DFT results

Mo$_{7}$W (R$\bar{3}$m, rhombohedral), neutral tungsten vacancy, supercell of 32 atoms by BEEF-vdW (remark: doubtful) → density of states within about 0.4 eV of the Fermi level 0.633 states/eV per atom
Pt2Sn3 (P63/mmc), Rh substituting for Sn (6-fold site), 5.56% Rh by r2SCAN → density of states within about 0.4 eV of the Fermi level 0.365 states/eV per atom
FeTiK$_{2}$O$_{6}$ (P4mm, tetragonal) by r2SCAN (remark: doubtful) → density of states within about 0.4 eV of the Fermi level 0.130 states/eV per atom, spin polarisation near the Fermi level 22.87 %
Hf$_{4}$GePN$_{2}$ (P$\bar{6}$m2, hexagonal) by PBEsol → density of states within about 0.4 eV of the Fermi level 0.327 states/eV per atom
Ca3Al2Si2 (C2/m), In substituting for Al, 1 in 10 by GAM → density of states within about 0.4 eV of the Fermi level 0.351 states/eV per atom
Al$_{4}$FeMn$_{3}$ (P4/mmm, tetragonal), neutral manganese vacancy (next to 8 Al and 6 Mn), supercell of 32 atoms by PBEsol → density of states within about 0.4 eV of the Fermi level 0.858 states/eV per atom, spin polarisation near the Fermi level -41.47 %, net spin moment of the cell 23.38 μB, largest spin moment on one atom 2.224 μB
Al$_{7}$Zn$_{4}$Y$_{3}$ (P$\bar{1}$, triclinic), neutral yttrium-on-aluminum antisite defect (next to 5 Al, 2 Y and 3 Zn), supercell of 28 atoms by HSE06 → density of states within about 0.4 eV of the Fermi level 0.321 states/eV per atom
Cu$_{3}$AgCa$_{2}$P$_{4}$ (P$\bar{4}$m2, tetragonal), antimony atom occupying a phosphorus lattice site (site 3 of 3), with 25% antimony by HSE06 → density of states within about 0.4 eV of the Fermi level 0.255 states/eV per atom
Nb$_{2}$B$_{3}$ (C2/c, monoclinic) by rev-vdW-DF2 → density of states within about 0.4 eV of the Fermi level 0.289 states/eV per atom
MoBaF$_{6}$ (R$\bar{3}$, rhombohedral) by r2SCAN → density of states within about 0.4 eV of the Fermi level 0.462 states/eV per atom, spin polarisation near the Fermi level 100 %, largest spin moment on one atom 1.295 μB
Au$_{5}$Pd$_{5}$Sr$_{2}$ (Pmmm, orthorhombic), sodium atom occupying a strontium lattice site (next to 6 Au and 12 Pd), 1 out of 4 by HSE06 → density of states within about 0.4 eV of the Fermi level 0.291 states/eV per atom
Al$_{6}$Fe (Cmcm, orthorhombic), arsenic atom occupying an iron lattice site, 1 out of 4 by r2SCAN → density of states within about 0.4 eV of the Fermi level 0.383 states/eV per atom
Nb$_{5}$Te$_{4}$ (I4/m, tetragonal), nickel atom occupying a niobium lattice site (7-fold site), 1 out of 15 by r2SCAN → density of states within about 0.4 eV of the Fermi level 0.537 states/eV per atom
In$_{4}$AgMg$_{5}$ (P4/mmm, tetragonal), neutral indium vacancy (site 2 of 2), supercell of 40 atoms by r2SCAN → density of states within about 0.4 eV of the Fermi level 0.339 states/eV per atom
In$_{8}$N$_{5}$P$_{3}$ (Pm, monoclinic), neutral copper interstitial defect, supercell of 32 atoms by r2SCAN → density of states within about 0.4 eV of the Fermi level 0.086 states/eV per atom
Pd$_{8}$Pt$_{4}$Ba (C2/m, monoclinic) by MS-B86bl → density of states within about 0.4 eV of the Fermi level 1.185 states/eV per atom